Simulation summary

Within DFT-r2SCAN, the (111) surface of SrIrP (P213) (ending in half a plane of Sr over P) is found to have a vacuum work function of 3.5 eV.
Within DFT-r2SCAN, the (001) facet of tetragonal ordered Ba0.75Sr0.05Ca0.2 (P4/mmm) (2 Ba termination above BaCa, 2 Ba and BaSr) is found to have a vacuum work function of 2.3 eV.
Within DFT-r2SCAN, the (11-1) facet of monoclinic La2CuSbS6 (P21/c) (S termination above Cu2Sb2) is found to have a vacuum work function of 5.1 eV.
The (001) facet of monoclinic YVOSe2 (C2/m) (Se termination above V) was studied in DFT-r2SCAN, where its vacuum work function equals 5.6 eV.
Within DFT-r2SCAN, the (001) facet of orthorhombic Ti3SiO (Cmcm) (Ti termination above O) is found to have a vacuum work function of 3.6 eV.
The (10-1) facet of monoclinic Ni7Si8 (P2/m) (half a layer of Ni termination above Ni2Si2) was studied in DFT-r2SCAN, where its vacuum work function equals 4.4 eV.
The (10-1) facet of monoclinic Sn5S6 (C2/m) (Sn5S6 termination above Sn5S6) was studied in r2SCAN+rVV10, where its vacuum work function equals 4.6 eV.
The (01-12) facet of rhombohedral Y8P3Te4S (R-3m) (2 Y termination above PTe2S) was studied in r2SCAN+rVV10, where its vacuum work function equals 2.8 eV.
Within DFT-r2SCAN, the (101) surface of Ta6MoPt (I4/mmm) (ending in Pt over Ta) is found to have a vacuum work function of 4.6 eV.
The (110) facet of tetragonal Sc4O5 (I4/m) (half a layer of O termination above Sc and O) was studied in DFT-r2SCAN, where its vacuum work function equals 3.0 eV.
Within DFT-r2SCAN, the (210) facet of cubic ordered Hf0.25Ti0.75N (Pm-3m) (Ti2N2 termination above HfTiN2) is found to have a vacuum work function of 2.8 eV.
Within DFT-r2SCAN, the (103) facet of tetragonal LaMnIrSi2 (I-4m2) (half a layer of Mn termination above Si) is found to have a vacuum work function of 3.5 eV.